DFT results

PET-OMat-S (machine-learned potential) predicts that ScCu2Sn3 in P6/mmm, #191 (at the lattice parameters of ScCu2Al3) (remark: without LO-TO splitting) has a highest-frequency Γ mode without LO–TO splitting of 394 cm⁻¹. SevenNet-0 (machine-learned potential) gives Ti3Ir2Pd in P4/mmm, #123 a VRH shear modulus G of 38.63 GPa, an E_VRH of 108.3 GPa, an elastic tensor component C11 of 206.1 GPa, an elastic tensor component C12 of 154.3 GPa, an elastic tensor component C13 of 171.9 GPa and an elastic tensor component C33 of 277.4 GPa.